Simulation summary

[DFT-PBEsol] ordered Ta0.25Nb0.75Mo (space group Pmmm, orthorhombic), tungsten replacing molybdenum (W(Mo)) (next to 4 Nb and 4 Ta), 1 in 16: substitution energy E_sub = 0.17 eV
[MS0] Sc2Hf2Pd9Pt3 (space group I4/mmm, tetragonal) (remark: doubtful: it includes the strain energy of another functional's geometry): mixing energy relative to ScHfPt6 and ScHfPd6 in the P4/mmm structure = -9.326 meV atom⁻¹
[PET-OMat-S (machine-learned potential)] Hf2IrAl3 (space group P63/mmc, hexagonal) (remark: without LO-TO splitting): ω_max(Γ) = 484 cm^-1
[r2SCAN+rVV10] PdNiIn2Bi (11-20) surface (space group P3m1, trigonal), 8.9 Å film (remark: doubtful: it includes the strain energy of another functional's geometry): surface energy = 0.91 J m⁻²